Simulation summary

wurtzite ZnO, Ag substitutional on Zn (AgZn), total spin moment of 1 μB in the 0 charge state and 0 μB in the -1 charge state | DD-r²SCAN + one-dimensional multiphonon theory with HSE06 coupling (remark: depends on where the coupling is taken; such values missed their lab check badly, and real capture can be far faster) | direct non-radiative multiphonon capture cross-section for electrons at room temperature, defect initially in charge state 0: 6.6e-19 cm²
orthorhombic Ta3N5, Ni substitutional on Ta (NiTa), 8f Wyckoff site, 6 N neighbours, mean distance 2.09 Å | DD-RSH-CAM (remark: a further charge may be stable; this method missed its lab check) | maximum stable charge state: 0.00 e | lowest thermodynamically stable charge state: -3 e
rhombohedral Sb2Te3 (space group R-3m), Sn substitutional on Te (SnTe), 6c Wyckoff site, 3 Sb neighbors, mean distance 3.00 Å | r²SCAN+rVV10 with HSE06 band edges (remark: a lower state may be missing; a further charge may be stable; this method missed its lab check) | maximum stable charge state: 0.00 e | lowest thermodynamically stable charge state: -2 e
rutile TiO2 with 3 Ti replaced by Ge in a supercell of 8 formula units, one quasi-random cell, stress-free, space group C2/m, the ideal rutile cell's axes a ≤ b | DFT-LDA (remark: the same calculation in r2SCAN+rVV10 missed its lab check; undoped rutile TiO2 comes out much too soft) | a-axis soft-mode frequency: 129 cm-1 | polar soft-mode frequency ωSM along b: 129 cm-1 | frequency of the c-polarised soft phonon: 220 cm-1 | soft-mode share of the a-axis lattice permittivity: 0.22 | soft-mode share of the b-axis lattice permittivity: 0.22 | soft-mode share of the c-axis lattice permittivity: 0.15
corundum (Al2O3), Si substitutional on Al (SiAl), charge -1, atom: Al with 6 O at 1.99 to 2.05 Å and 1 Si at 2.35 Å, 2.3 Å from the defect | r²SCAN | net Bader charge on Al in the ground state: 2.47 e | change in Al Bader charge relative to the perfect crystal: -0.04 e
amorphous InGaZnO4 (cooled at 270 K/ps), O atom (bonded to 2 In and 1 Ga; 3.95 Å from the defect) at interstitial H (charge -1; as H on metal; nearest metals Zn at 1.7 Å, In at 1.8 Å, Zn at 2.9 Å, Ga at 3.2 Å and In at 3.4 Å) | r²SCAN (remark: not checked against measurements; a learned potential made the glass; usually not the lowest form at this charge; includes a lasting rearrangement of the glass; without the cell's charged background, about 0.2 eV higher per unit of positive charge; with the core hole its sign may differ) | initial-state O 1s core-level binding energy shift relative to the O average in the defect-free film: 0.01 eV | O 1s binding energy shift without final-state effects, relative to the same atom in the absence of the defect: 0.04 eV
gas-phase ion-pair formation e⁻ + TeMe(SiH3) → TeMe⁻ + SiH3⁺ + e⁻ | ωB97M-V//ωB97X-D3(BJ) (remark: not checked against measurements) | Eth (thermochemical, 0 K): 8.94 eV
Ge grain-boundary diffusion in fcc Al along the Σ5 (210)[001] symmetric tilt boundary | GGA-PBEsol (remark: the same calculation in r2SCAN missed its lab check) | diffusion activation energy along [001], including any defect formation: 0.53 eV | diffusion activation energy along [1-20], including any defect formation: 0.85 eV | change in diffusion activation energy from bulk to boundary (direction of lowest activation energy): -0.76 eV | difference between grain-boundary and bulk activation energies plus segregation energy (lowest-barrier direction): -1.06 eV
HfO2 (space group Pca21), Ta on Hf's site, net spin 0 μB at charge -3 and 1 μB at charge -4 | DD-r²SCAN (remark: such barriers missed their lab check, and real ones can be far lower) | Eb,n (classical, CC diagram, q = -3 before capture): 0.00 eV | activation barrier for capture of an electron at charge -3, Marcus model: 0.01 eV
3C-SiC (F-43m) with P on 3.7% of the C sites (1.8×10²¹ cm⁻³), periodic array of neutral dopants, at the undoped r2SCAN lattice, no spin-orbit coupling | LAK on r²SCAN geometries (remark: not checked against measurements) | free-electron density normalized to the dopant density (n/N_dop): 1
reconstructed, initially bare β-Ga2O3(010) surface with 0.7 HCl/nm² adsorbed, 1.37 nm² surface cell | r²SCAN+rVV10 (remark: a rebuilt layer, which a real surface needn't reach; from a provisional projection) | avg. ICOHP (Ga–O back bonds, intact), before modification, surface Ga binding 1 added Cl: -5.03 eV | final-state average ICOHP of the unbroken back bonds to O of surface Ga atoms having 1 added Cl neighbours: -5.05 eV
a-SiO2 with a surface OH coverage of 4.1 per nm², reaction W(CO)6 → W(CO)5* + CO at a full inhibitor layer of (dimethylamino)trimethylsilane (bound by SiMe3(NMe2) + H* → SiC3H9* + C2H7N; 2.8 per nm²), less one molecule per cell,, lateral cell area 1.45 nm², under 10 Pa of gas | transition-state theory on r²SCAN+rVV10 (remark: not checked against measurements; one patch of a glass that a learned potential made; the slab has a lower form; with estimated vibrations) | log10 of the desorption rate constant of the gaseous product in s⁻¹ at 250 °C: 12.9 | log10 of the reaction probability per surface collision at 250 °C: -15.6